First-principles data

Calculations on the neutral Ga vacancy in tetragonal Ga2Sn2Bi (I4/mmm, #139) (25-atom supercell) with DFT (r2SCAN) (remark: doubtful: the cells may differ in a second way, such as a distortion that only some of them made, so their differences needn't come from the stated change) yield a DOS near E_F (about ±0.4 eV) of 0.435 states/eV per atom.
With MEAM (force field), we obtain for rhombohedral Pt3Cu (R-3m, #166) a volume of 14 Å³/atom.